Simulation summary

crystal & symmetry & method & remark & mixing energy relative to PrMn$_{2}$Si$_{2}$ and PrMn$_{2}$Ge$_{2}$ in the I4/mmm structure [meV/atom] \\
\hline
orthorhombic PrMn$_{2}$SiGe & Cmcm & GGA-PBEsol & doubtful: the reference from which the result counts may be unsound & -8.064 \\
orthorhombic ordered PrMn$_{2}$Si$_{1.5}$Ge$_{0.5}$ & Amm2 & MS1 & doubtful: it includes the strain energy of another functional's geometry & 0.028 \\